First-principles data

r2SCAN-D4//ωB97X-D3(BJ) run on gas-phase reaction CrO2Cl2 + HN(CH3)2 → CrO2(N(CH3)2)Cl + HCl (remark: the same calculation in ωB97M-V missed its lab check on activation energies) finished: ΔH‡ (298 K, singlet path, vs. separated reactants) = 12.5 kJ mol⁻¹
HSE06 run on C_i near the interface of nitrided SiO2 with polar-face 4H-SiC, 0.6 Å into the amorphous SiO2 from interface 2, the C face, (000-1), of 4H-SiC against nitrided SiO2, bonded to 1 C + 1 O at charge +2, bonded to 1 C + 1 O + 1 Si at charge -2 (remark: one site in one model; the defect moves or rebonds away from this site; this method missed its lab check) finished: isotropic hyperfine constant a_iso for C-13 on the atom carrying the most spin, charge state -1 = 93.3 MHz
r2SCAN molecular dynamics run on rearranged form of amorphous Al2O3 with F, one impact of a neutral 50 eV Ar atom, incident along the normal, on a line that passes 0.41 Å from Al 1.6 Å below the top and 1.94 Å from O 0.8 Å below the top, slab at 0 K, at the moment of the greatest force on the projectile (remark: one trajectory, not a mean; a learned potential made the glass) finished: force on the incident particle = 80.3 eV/Å, d(projectile–nearest Al) = 1.37 Å, projectile depth coordinate measured from the host's highest atom (positive into the solid) = 0.47 Å, projectile's kinetic energy = 14.25 eV
optB86b-vdW on r2SCAN geometries run on iridium monosilicide in Pnma, orthorhombic, substitutional vanadium on the Ir site (remark: not checked against measurements) finished: dissolution energy of V with elemental bulk V and Ir as reference states = 0.67 eV
ωB97M-V//ωB97X-D3(BJ) run on the gas-phase oxidative addition IrCp + NH3 → IrH(NH2)Cp (remark: this method missed its lab check on activation energies; strong spin-orbit coupling is left out) finished: activation enthalpy at 298 K relative to the separated reactants on the triplet surface = -69.5 kJ mol⁻¹
r²SCAN run on Al3 Cu2 in P-3m1, trigonal, free-standing [2-1-10] NW (diameter 0.47 nm), modeled as a periodic Al3Cu2 cell of 5 atoms (remark: magnetic here, unlike the bulk, perhaps spuriously; another spin state competes) finished: N(EF) = 0.584 states/(eV atom)
r2SCAN ΔSCF run on beta-gallia in C2/m, monoclinic, substitutional N on the O site paired with substitutional Zn on the Ga site, charge 0, on the O site with 3 Ga at 1.84 to 1.94 Å and the Ga site with 4 O at 1.84 to 1.87 Å, atom: N with 1 O at 1.57 Å, 2 Ga at 1.93 to 2.00 Å and 1 Zn at 2.00 Å, part of the defect (remark: such values missed their lab check) finished: ΔEB(N 1s) relative to N_O (q = -1) = 3.25 eV, initial-state N 1s binding-energy shift with respect to the N_O defect with charge -1 = 3.06 eV, N 1s XPS shift due to final-state effects (referenced to nitrogen substituting for oxygen in the -1 charge state) = 0.19 eV
PBEsol run on diffusion of the pair of substitutional S and a vacancy on Si sites in bulk tetragonal MoSi2 (remark: the same calculation in r2SCAN missed its lab check) finished: energy barrier for migration = 1.12 eV
transition-state theory with Eckart tunneling on ωB97M-V//ωB97X-D3(BJ) run on gas-phase abstraction by OH from the cobalt complex Co(tmeda)Cl2, yielding Co(CH3N(CH3)CH2CHN(CH3)CH3)Cl2 and H2O, tmeda: tetramethylethylenediamine (remark: not checked against measurements; spin-contaminated; part of the path wasn't followed, so the barrier may be higher; a far lower saddle may exist) finished: log10 of the high-pressure-limit rate constant (cm³ molecule⁻¹ s⁻¹) at 100 °C = -13.9, log10 of the high-pressure-limit rate constant (cm³ molecule⁻¹ s⁻¹) at 200 °C = -13.7, log10 of the high-pressure-limit rate constant (cm³ molecule⁻¹ s⁻¹) at 300 °C = -13.5, log10 of the high-pressure-limit rate constant (cm³ molecule⁻¹ s⁻¹) at 400 °C = -13.4
r²SCAN run on Al3 In1 P4 in P-43m, cubic, substitutional Ti on the Al site, ordered alloy (remark: the spin is unsure) finished: no. of unpaired e⁻ (charge +1) = 0.0, no. of unpaired e⁻ (charge 0) = 1, no. of unpaired e⁻ (charge -1) = 2, local magnetic moment on the Ti atom in charge state 0, within its PAW sphere = 0.88 Bohr magnetons, local magnetic moment on the Ti atom in charge state -1, within its PAW sphere = 1.44 Bohr magnetons
r²SCAN run on amorphous In-Ga oxide (In:Ga = 2:1), O atom (bonded to 2 In and 1 Ga; to 3 In and 1 Ga without the defect; 3.93 Å from the defect) at an O vacancy holding one H (charge -1; as H on metal; the missing O was bonded to 2 In and 2 Ga; nearest metals In at 1.9 Å, Ga at 1.9 Å, Ga at 2.1 Å, In at 2.6 Å and Ga at 3.5 Å) (remark: such values missed their lab check; a learned potential made the glass; metals trap two of the electrons, and in HSE06 such forms are almost never as stable as charge +1) finished: ¹⁷O quadrupole coupling constant (C_Q) = 3.06 MHz, ηQ = 0.55
PBEsol on HSE06 geometries run on wurtzite AlN in P63mc, Ca on Al's site next to Hf on Al's site, charge -1, spin 1/2, about C1 symmetry, nucleus: Al with 4 N at 1.89 to 1.92 Å, 2.99 Å from the atom with the most spin finished: ²⁷Al quadrupolar coupling constant = -1.81 MHz, N↑ − N↓ in the atom's Voronoi cell = 0.096 electrons
r2SCAN+rVV10 run on hydroxylated rutile SnO2(110), with 4.7 terminal OH and 4.7 bridging OH per nm², reaction O-H* + InMe3 → O-InMe2* + CH4 (first ligand exchange), 1.29 nm² cell (remark: this method missed its lab check on barriers; other bonds change too; sensitive to the slab's thickness) finished: activation energy from the adsorbed state = 0.20 eV, transition-state energy relative to the separated reactants = -0.69 eV, activation energy of the reverse reaction starting from the adsorbed products = 1.72 eV, max(Ej − Ei) over all states i and later states j of the reaction path, including the desorbed state = 0.20 eV
r²SCAN run on a-InGaZnO4 (low density, 5.24 g/cc), O atom (bonded to 2 In and 1 Ga; 3.83 Å from the defect) at interstitial H (charge +1; as a hydroxyl; nearest metals Zn at 2.4 Å, Zn at 2.4 Å, Zn at 2.7 Å, In at 2.8 Å and Ga at 2.9 Å) (remark: not checked against measurements; a learned potential made the glass; includes a lasting rearrangement of the glass; without the cell's charged background, about 0.2 eV higher per unit of positive charge; with the core hole its sign may differ) finished: initial-state O 1s core-level shift (CLS) from the mean O binding energy in the defect-free film = -0.24 eV, initial-state chemical shift of the O 1s XPS binding energy from the same atom's defect-free value = 0.09 eV
r2SCAN on HSE06 geometries run on rutile germanium oxide, substitutional Si on the Ge site paired with a vacant Ge site, charge -3, spin 1/2, about C1 symmetry, nucleus: O with 1 Si at 1.80 Å and 2 Ge at 1.90 to 1.96 Å, 2.32 Å from the atom with the most spin finished: ¹⁷O CQ = 5.45 MHz, N↑ − N↓ in the atom's Voronoi cell = 0.135 electrons
r2SCAN+rVV10 run on fluorinated monoclinic HfO2(001), with 7.6 bridging F per nm², after replacing 2.8 O per nm² by 2 F each, removal of one surface atom as HfF4(g), 1.05 nm² cell (remark: not checked against measurements; a rebuilt layer, which a real surface needn't reach; an upper bound; the starting surface has a lower form) finished: minimum removal energy over the sites sampled, any ligands coming from the surface = 5.04 eV